Calculated properties

compound & case & functional & d$_{min}$(N–Mo), adsorbate N to surface Mo [Å] & adsorbate N–H bond length [Å] & intramolecular N–N bond length of the adsorbed species [Å] \\
\hline
NH$_2$NH on Mo(321) with preadsorbed ethylbenzene (1.2 molecules/nm²) & 1.67 nm² cell, PhEt: ethylbenzene & rev-vdW-DF2 & 2.17 & 1.03 & 1.46 \\